Simulation summary

compound  space group  system  theory  mean outward relaxation of the nearest neighbours around the defect [Å]  largest displacement of a host atom [Å]
Bi<sub>3</sub>Au<sub>3</sub>Ba  P6<sub>3</sub>/m  V<sub>Bi</sub><sup>×</sup> center, 28-atom host supercell  DFT-r2SCAN  0.050  0.292